Computed values

DD-RSH-CAM predicts that arsenic in an interstitial position in clausthalite (lead selenide) (remark: a lower state may be missing; a further charge may be stable; this method missed its lab check) has a lowest thermodynamically stable charge state of -1 e.

DD-RSH-CAM gives interstitial Mo in monoclinic HfO2 (P21/c) (remark: a lower state may be missing; this method missed its lab check) a lowest thermodynamically stable charge state of -2 e.